r²SCAN run on Ti at the coincidence interface of Mo(110) with Ti-terminated TiN(111), ground-state solute site, one solute per 0.98 nm² of interface, lattice-matched at 14:13 surface cells with a 0.8° twist, TiN strained by 0.2% and -2.7% (remark: an idealized interface, with no sites tried inside the TiN) finished: solute-to-nearest-Mo distance for the Ti solute = 2.68 Å, q_Bader of the Ti solute = 1.20 e, magnetic moment of the Ti solute (Hirshfeld) = 0.00 μ_B, Voronoi volume of the Ti solute = 15.7 Å³